r2SCAN predicts that a (110)-oriented surface of ScTi<sub>2</sub>Cu<sub>4</sub> intermetallic in I4/mmm, #139 (top layer ScTi<sub>2</sub>Cu<sub>4</sub>, then ScTi<sub>2</sub>Cu<sub>4</sub>) has a surface energy of 1.7 J/m². r2SCAN+U gives a (100)-oriented surface of mullite-type Bi<sub>2</sub>Fe<sub>2</sub>Ga<sub>2</sub>O<sub>9</sub> (top layer Bi, then GaO) a surface energy of 0.9 J/m². r2SCAN gives the (001) surface of SrAgAl6 in P4/mmm (ending in half a plane of Sr over Al) a surface energy of 1.1 J/m². r2SCAN predicts that a (001)-oriented surface of Ba<sub>4</sub>B<sub>2</sub>ON<sub>4</sub> in Cmce, #64 (top layer Ba, then 2 N) has a surface energy of 0.7 J/m².